Ga4PN2Sb [Pm] / r²SCAN+SOC / formation energy -0.20 eV per atom
Ag2HgGeS4 [I-42m] / MS2 / formation energy -0.17 eV per atom
CaMgO2 [P4/nmm] / SCAN / formation energy -2.94 eV per atom
SnPt3S8 [C2/m] / rVV10 / formation energy -0.48 eV per atom
Pb2Cd2SeSTe2 [Pm] / HSE / formation energy -0.49 eV per atom
KNaLi2Be4P4 [C2/m] / GGA-PBEsol / formation energy -0.49 eV per atom
Ga6P3Sb2As [Cm] / HSE / formation energy -0.36 eV per atom
stannite-type Cu2CoSiS4 / SevenNet-l3i5 (machine-learned potential) (remark: not the ground state) / formation energy -0.41 eV per atom
Ti2PtNiAl2 [P-6m2] / GGA-PBEsol / formation energy -0.71 eV per atom
Ba2HfOS3 [Immm] / r²SCAN+D3(BJ) / formation energy -2.68 eV per atom
PdP2 [C2/c] / GGA-PBEsol / formation energy -0.49 eV per atom
Zn6S5Se [C2/m] / BEEF-vdW / formation energy -0.52 eV per atom
YHfPt4Si2 [P-6m2] / HSE (remark: doubtful: it includes the strain energy of another functional's geometry) / formation energy -1.21 eV per atom
MgSiS3 [R-3] / MACE-MPA-0 (machine-learned potential) / formation energy -0.78 eV per atom
Ag4SnSb [P4/mmm] / r²SCAN+SOC / formation energy 0.11 eV per atom
BaSrAuO2I [C2/m] / r²SCAN / formation energy -2.13 eV per atom